Within r2SCAN+rVV10, the reaction O-H* + Ru(tmm)(CO)3 → O-Ru(CO)3(tmm·H)* (Ru(tmm)(CO)3 = tricarbonyl(trimethylenemethane)ruthenium) at a full inhibitor layer of butyltrihydroxysilane (bound by Si(nBu)(OH)3 → SiC4H11O3* + H*; 2.8 per nm²) on methylated amorphous SiO2 (a model of SiOCH), with 2.8 Si-CH3 and 1.4 OH per nm² (1.45 nm² cell) (remark: not checked against measurements; from a constrained structure, not a true saddle; one patch of a glass that a learned potential made; the slab may have a lower form; the true top may be higher) is found to have a transition-state energy relative to the separated reactants of 1.50 eV, a barrier height measured from the adsorbed state of 2.12 eV and a ΔE‡ shift of the TS level by the inhibitor (inhibited − uninhibited, best site on each) of 1.05 eV.

Within rev-vdW-DF2//r2SCAN+rVV10, the reaction RuO4 → RuO4* (in which the surface's Si-N bond parts) at a full inhibitor layer of benzotriazole (bound by benzotriazole + NH2* → C6H4N3* + NH3; 3.4 per nm²), less one molecule per cell, on amorphous Si3N4, surface groups: 4.3 NH2/nm² + 4.3 NH/nm² (1.16 nm² surface unit cell) (remark: not checked against measurements; from a constrained structure, not a true saddle; its edge-sharing tetrahedra may be unusually reactive; one patch of a glass that a learned potential made; the slab has a lower form) is found to have a transition-state energy relative to the separated reactants of 3.89 eV, a barrier height measured from the adsorbed state of 4.46 eV and a ΔE‡ shift of the TS level by the inhibitor (inhibited − uninhibited, best site on each) of 3.56 eV.

The reaction Hf(MeCp)2Me(OMe) → Hf(MeCp)2(OMe)* + Me* (Hf(MeCp)2Me(OMe) = methoxo(methyl)bis(methylcyclopentadienyl)hafnium) at a full inhibitor layer of trimethoxy(propyl)silane (bound by Si(nPr)(OMe)3 → SiC5H13O2* + CH2O* + ½ H2; 2.0 per nm²) on pristine W(110) (1.48 nm² surface unit cell) was studied in optB88-vdW//r2SCAN+rVV10 (remark: not checked against measurements; an unconfirmed saddle; the inhibitors move aside, over an unknown barrier), where its transition-state energy relative to the separated reactants equals 0.77 eV, its barrier height measured from the adsorbed state equals 2.16 eV and its ΔE‡ shift of the TS level by the inhibitor (inhibited − uninhibited, best site on each) equals 3.18 eV.

The reaction Ru(dmbd)(CO)3 → Ru(dmbd)(CO)2* + CO* (Ru(dmbd)(CO)3 = tricarbonyl(2,3-dimethylbutadiene)ruthenium) at a full inhibitor layer of (dimethylamino)trimethylsilane (bound by SiMe3(NMe2) → SiC5H14N* + ½ H2; 1.9 per nm²), less one molecule per cell, on pristine Ru(0001) (1.57 nm² surface unit cell) was studied in rev-vdW-DF2//r2SCAN+rVV10 (remark: not checked against measurements; from a constrained structure, not a true saddle), where its transition-state energy relative to the separated reactants equals -3.50 eV and its barrier height measured from the adsorbed state equals 0.11 eV.